Ga2AlSb3(100) surface (space group No. 36), 6.5 Å film by r2SCAN+D3(BJ)-ATM => calculated band gap 0.87 eV
KRhSe2(10-10) surface (space group No. 164), 6.6 Å film by optB88-vdW => calculated band gap 0.31 eV
radium telluride(001) surface (space group No. 225), 10.7 Å film by N12-SX => calculated band gap 2.65 eV
Sr2Sb2Te(100) surface (space group No. 139), 4.3 Å film by HSE06 => calculated band gap 1.07 eV
ordered SrSe0.8Te0.2(100) surface (space group No. 87), 5.0 Å film by GW (G0W0 from r2SCAN) => calculated band gap 4.58 eV
ThIrBi, (110) surface slab, about 7 Å thick, with Y for the outermost Th by HSEsol => calculated band gap 0.00 eV
Ta4WRu, (110) film, about 9 Å thick by HSE06 => calculated band gap 0.00 eV
La2PdNiSb2(11-20) surface (space group No. 187), 9.0 Å film by r2SCAN => calculated band gap 0.39 eV